Q: What does DFT (r2SCAN) give for a neutral As vacancy (site 2 of 2) in Sc8GeAs5 [I-4] (28-atom cell, from the pure elements)?
A: The E_f is 4.07 eV.

Task: estimate the DFT (PBEsol) result for the (010) Al3In2As5 surface [Cm, #8] (thickness t = 8.3 Å).
Answer: valence band maximum below the vacuum level 5.22 eV

Task: estimate the DFT (LDA) result for a neutral Al-on-Ga antisite (site 3 of 4) in Ga2AlPSb2 [P1] (36-atom cell).
Answer: calculated largest E_g near the Fermi energy 0.217 eV and calculated energy gap between occupied and unoccupied states 0.217 eV

Task: estimate the HISS result for the (110) AlPtCoIr surface [P4mm, #99] (thickness t = 7.8 Å).
Answer: magnetic moment per atom 0.60 μ_B/atom